Simulation summary

NbC [Fm-3m], Pd migration by the vacancy mechanism, on Nb's site, paired with a vacancy of Nb by r2SCAN (remark: this method missed its lab check) => activation energy of diffusion at a fixed vacancy concentration 3.92 eV
AlRh [Pm-3m, No. 221], vacancy-assisted platinum migration, substitutional on the Al site, paired with V_Al by PBEsol on r2SCAN geometries (remark: the same calculation in r2SCAN missed its lab check; an upper bound) => activation energy of diffusion at a fixed vacancy concentration 2.63 eV